Compound & Symmetry & Case & Theory & Remark & Result \\
\hline
wurtzite AlN & P63mc & Be on Al's site next to Ge on Al's site, charge -1, spin 1/2, about Cs symmetry, nucleus: N with 3 Al at 1.86 to 1.89 Å and 1 Ge at 2.00 Å, 2.0 Å from the atom with the most spin, mean of 2 alike & r2SCAN on HSE06 geometries & this charge is never the stable one; in a test radical the isotropic part was over 25% off the all-electron value & isotropic ¹⁴N hyperfine coupling a 81.8 MHz; axial ¹⁴N hyperfine coupling b (A∥ = a + 2b) 6.18 MHz \\
h-BN & P63/mmc & Mg on B's site next to Mg on B's site, at the measured lattice, charge -1, spin 1/2, about C1 symmetry, nucleus: N with 2 B at 1.40 Å and 1 Mg at 1.94 Å, 2.73 Å from the atom with the most spin & HSE06 hybrid DFT & this charge is never the stable one & isotropic ¹⁴N hyperfine coupling a 13.7 MHz; axial ¹⁴N hyperfine coupling b (A∥ = a + 2b) 2.90 MHz; quadrupole coupling eQVzz/h of ¹⁴N -2.47 MHz; field-gradient asymmetry η 0.39; net spin on the atom (in its Voronoi cell) 0.051 electrons; net s spin on the atom (in its PAW sphere) 0.005 electrons \\
gallium nitride GaN & - & W on the Ga site (WGa), charge +1, spin 1, about C3v symmetry, nucleus: N with 1 W at 1.98 Å and 3 Ga at 1.98 to 1.99 Å, 1.98 Å from the atom with the most spin, mean of 3 alike & DD-PBE0 on HSE06 geometries & - & isotropic ¹⁴N hyperfine coupling a -2.57 MHz; axial ¹⁴N hyperfine coupling b (A∥ = a + 2b) 0.72 MHz; quadrupole coupling eQVzz/h of ¹⁴N -0.66 MHz; net spin on the atom (in its Voronoi cell) 0.072 electrons \\